{"formula": "Dy2O3", "sg": "Ia-3", "case": "substitutional Rh on the Dy site, on the 8a site with 6 O neighbours at a mean 2.28 Å", "xc": "DD-RSH-CAM", "nearest-neighbour Rh–O distance, charge state 0 [Å]": 2.11, "displacement of Rh from the lattice site in charge state 0 [Å]": 0.01, "nearest-neighbour Rh–O distance, charge state -1 [Å]": 2.17, "displacement of Rh from the lattice site in charge state -1 [Å]": 0.00, "nearest-neighbour Rh–O distance, charge state -4 [Å]": 2.06, "displacement of Rh from the lattice site in charge state -4 [Å]": 1.39}
{"formula": "rhombohedral LiNbO3", "sg": "R3c", "case": "substitutional Rh on the Li site", "xc": "HSE06 hybrid DFT", "remark": "this charge state isn't settled", "nearest-neighbour Rh–O distance, charge state +2 [Å]": 2.01, "displacement of Rh from the lattice site in charge state +2 [Å]": 0.26, "nearest-neighbour Rh–O distance, charge state +1 [Å]": 2.05, "displacement of Rh from the lattice site in charge state +1 [Å]": 0.27, "nearest-neighbour Rh–O distance, charge state 0 [Å]": 2.26, "displacement of Rh from the lattice site in charge state 0 [Å]": 0.23}